First-principles data

compound; space group; method; remark; magnetic moment [μ_B/atom]
SnAcSe3; P21/c; r2SCAN+rVV10; -; 0.00
Zn4Y8Ba5O21; I4/m; r2SCAN+rVV10; -; 0.00
SrCaCu; Cmcm; r2SCAN+rVV10; -; 0.00
Ga5MgO8; F-43m; r2SCAN; -; 0.00
NbEr8Eu7Te16; R-3m; r2SCAN+rVV10; "4f moments left out; the magnetic order is undecided"; 0.28
orthorhombic potassium thioantimonate; -; r2SCAN+rVV10; -; 0.00
MoSc3N4; C2/m; r2SCAN; -; 0.00
Mo4Pr2O15; P-1; HSE06; 4f moments left out; 0.00
Al8Cr4Sm; I4/mmm; r2SCAN+rVV10; 4f moments left out; 0.00
Ag2CdSiSe3S; Cm; r2SCAN+rVV10; -; 0.00
Ag3Sn3Se8; R-3m; r2SCAN+rVV10; the magnetic order is undecided; 0.05
Hg2TeCl3; P21/c; r2SCAN+D4; -; 0.00
KY2AgS4; Cmcm; r2SCAN+rVV10; -; 0.00
CaMnO3; R-3; r2SCAN; -; 0.00
Ca2Ba2As2O; I4/mmm; r2SCAN+rVV10; -; 0.00
Hg27TeS26; F-43m; HSEsol; -; 0.00